Computed values

MS-PBEl run on HfNbS2Te2 (space group P3m1) finished: N(E) within ~0.2 eV of EF = 0.591 states/eV per atom
DFT-r2SCAN run on MnP-type MoAs (space group Pnma), (001) biaxial strain, ε = -2% finished: N(E) within ~0.2 eV of EF = 0.522 states/eV per atom, E(ε) − E(0) = 10.51 meV per atom, average in-plane stress (tensile positive) = -5.486 GPa
DFT-HSE06 run on Au5Zn3 (space group P4/mmm), (001) biaxial strain, ε = +0.5% finished: N(E) within ~0.2 eV of EF = 0.191 states/eV per atom
BLYP run on γ-MnS, pressure: 1.5 GPa (remark: not the ground state) finished: N(E) within ~0.2 eV of EF = 0.250 states/eV per atom, ⟨vF⟩ = 1.227 10⁵ m/s, spin polarisation near the Fermi level = -69.75 %, maximum spin magnetic moment on a single atom = 4.227 μ_B [lab value: MnS (wurtzite, P63mc) at ambient pressure: ordered moment = 5 μB (for Mn)]